[r²SCAN-D4//ωB97X-D3(BJ)] gas-phase dissociative ionization e⁻ + InH2(NEt2) → InH(NEt2) + H⁺ + 2 e⁻ (remark: not checked against measurements): thermodynamic threshold (T = 0 K) = 16.49 eV
[r²SCAN on r²SCAN+rVV10 geometries] fluorinated silica glass (SiOF) at 7 at.% F (simulated as Si36F8O68), reaction Si-F + HF → Si-F + HF of one molecule with one Si-F bond, average of 3 typical bonds (remark: the same calculation in r2SCAN+rVV10 missed its lab check on reaction energies; the glass is a bond-switching model; an exchange, so it measures only a rearrangement of the glass): reaction energy ΔE (from the isolated molecule and bare glass, byproduct released as gas, negative if favorable) = 0.00 eV
[transition-state theory on HSE06-D3(BJ)//r²SCAN+rVV10] OH-terminated amorphous Al2O3 (7.2 OH nm⁻²), reaction O-H* + Hf(NMe2)4 → O-Hf(NMe2)3* + HNMe2 (Hf(NMe2)4 = tetrakis(dimethylamido)hafnium) at a full inhibitor layer of butylphosphonic acid (bound by BuPO3H2 + OH* → PC4H10O3* + H2O; 5.4 per nm²), less one molecule per cell,, lateral cell area 1.11 nm², under 10 Pa of gas (remark: not checked against measurements; from a constrained structure, not a true saddle; one patch of a glass that a learned potential made; the reference layer relaxed to a lower form; the slab has a lower form; with estimated vibrations): log10 of the rate constant from the adsorbed state in s⁻¹ at 250 °C = -47.9
[r²SCAN+rVV10] tricarbonyl(1,3-cyclohexadiene)ruthenium adsorbed on amorphous SiO2 with 4.1 OH per nm², molecular adsorption, coverage 0.69 nm⁻² (remark: this method missed its lab check; one small patch, and a learned potential made the glass; the surface is metastable, as it has a lower form): electronic adsorption energy ΔE_ads, exothermic negative = -0.96 eV
[PBEsol (partly with r²SCAN force constants) + T-matrix and Boltzmann transport] zinc-blende GeSi, Cu interstitial, ordered structure, +1 charge state, electron-phonon scattering neglected (remark: the same calculation in r2SCAN missed its lab check on dopants that give free carriers; the real, disordered material conducts heat much less well): phonon thermal conductivity at 300 K and a defect density of 1 × 10¹⁷ cm⁻³ = 107 W m⁻¹ K⁻¹, phonon thermal conductivity at 300 K and a defect density of 1 × 10¹⁸ cm⁻³ = 98.1 W m⁻¹ K⁻¹, κ_lat(300 K) at a defect concentration of 1×10¹⁹ cm⁻³ = 77.3 W m⁻¹ K⁻¹, lattice heat conductivity for 1 × 10²⁰ defects per cubic centimetre at 300 K = 42.9 W m⁻¹ K⁻¹, κ_L at 300 K with 1 × 10²¹ defects/cm³ = 17.7 W m⁻¹ K⁻¹
[r²SCAN+rVV10//rev-vdW-DF2] reaction Al(N(CH3)2)3* → Al(N(CH3)2)2* + N(CH3)2* on Al-terminated Al3Ta(110) (remark: this method puts whole depositions too far uphill): ΔE_rxn (species adsorbed separately) = -0.01 eV
[rev-vdW-DF2] Pt2Si(103) surface (No. 139), outer planes as cut: Pt/Pt/Si/Pt at depths of 0.0/0.9/1.3/1.8 Å, axes: 4.0 × 4.0 × 6.0 Å (remark: not checked against measurements): E_vac − E_F = 5.51 eV; vs observed: Pt2Si (I4/mmm): work function 5.6 eV
[LAK + Landauer transport] B at the coherent twin boundary of a Σ3 (111)[1-10] symmetric tilt bicrystal of fcc Cu, at interstitial sites, 6.02 atoms nm⁻² of solute (remark: the same calculation in r2SCAN missed its lab check on pure metals' clean boundaries; the solute hardly binds there; the solute's site lies off the boundary plane; may not be converged): solute-induced increase in specific grain boundary resistance = 0.301 fΩ m², resistance-area product = 0.327 fΩ m², average reflection probability R = 26.7 %, G/A (Landauer) = 0.8178 ×10¹⁵ S/m²
[HSE06 on r²SCAN+rVV10 geometries] Pca2_1 ZrO2:(Gd,Ga) with 3.12% Gd and 3.12% Ga on the cation sublattice and 1.56% charge-compensating V_O on the O sublattice, no applied stress, one SQS realization with cell contents Zr30GdGaO63 (remark: not checked against measurements; 4f levels left out): calculated band-gap energy (counting any defect levels) = 5.11 eV
[r²SCAN] non-crystalline In-Ga oxide of metal composition In:Ga = 1:1, O atom (bonded to 3 In and 1 Ga at 1.83 to 2.58 Å), sample 3, generated by quenching, no defect introduced (remark: such values missed their lab check; a learned potential made the glass): ¹⁷O quadrupole coupling C_Q (eQV_zz/h) = -3.23 MHz, η_Q = 0.83
[HSE06-D3(BJ)//r²SCAN+rVV10] otherwise hydrogen-terminated Si(001)-2×1 surface, reaction SiF4(g) → SiF3* + F* (dissociative adsorption) at the two atoms of one dimer (bare Si and bare Si), 2.36 nm² surface cell (remark: its k-points omit Γ, so the gap may be too wide): calculated thin-slab band gap with surface states for the starting surface = 1.56 eV, vacuum-referenced highest occupied level of the unreacted slab = -5.34 eV, vacuum-aligned lowest empty level of the slab before the surface reaction = -3.78 eV, calculated HOMO–LUMO gap of the thin slab at the TS (including surface states) = 2.09 eV, calculated band gap of the thin slab with adsorbed products (surface states included) = 2.39 eV
[PBE0-D3(BJ)] gaseous Bi(CF3)Cl2: molecular dipole = 3.65 D, HOMO level = -8.31 eV, calculated ε_LUMO − ε_HOMO = 5.89 eV, zero-point vibrational correction = 40.7 kJ mol⁻¹, standard entropy S° at 298 K = 411 J/(mol K), harmonic frequency of the strongest IR band = 1115 cm^-1
[ωB97M(2)//PBE0-D3(BJ)] gas-phase reaction Zr(NMe2)3(Me-amd) → Zr(NMe2)2(Me-amd) + NMe2, Me-amd: N,N'-dimethylacetamidinato (remark: not checked against measurements): BDE at 298 K = 359.0 kJ mol⁻¹
[optB88-vdW//rev-vdW-DF2] elementary step SiH2F* → SiHF* + H* on the Si-terminated (011) surface of PtSi (axes b < a < c) (remark: not checked against measurements): ΔE_rxn (species adsorbed separately) = -0.31 eV
[RPBE//r²SCAN+rVV10] otherwise clean Si(001)-2×1, with one P atom just under the site, reaction GeH3* → GeH2* + H* (decomposition of an adsorbed fragment; the group's H moves to a surface Si atom that is three or more bonds from its site, and its Ge atom bonds to a surface Si atom that is two bonds from its site) at the two atoms of one dimer (Si-GeH3 and Si-H), 2.36 nm² cell (remark: not checked against measurements; a bare dimer is flat rather than buckled in some state): reaction energy (negative = exothermic) = -0.79 eV, reaction energy to the product, at the best site found = -1.11 eV
[HSE06] 4H-SiC, substitutional Ge impurity at the Si site complexed with a H interstitial, 4H polytype, charge 0, spin 1/2, on the quasi-cubic site of Si, about Cs symmetry, nucleus: Ge with 4 C at 1.95 to 1.96 Å, part of the defect, 2.5 Å from the atom with the most spin (remark: this charge is never the stable one; the isotropic part lacks core polarization): smallest-magnitude principal value of the ⁷³Ge hyperfine tensor = -5.57 MHz, ⁷³Ge A-tensor principal component (second largest in magnitude) = -5.74 MHz, ⁷³Ge A-tensor eigenvalue of largest magnitude = -6.88 MHz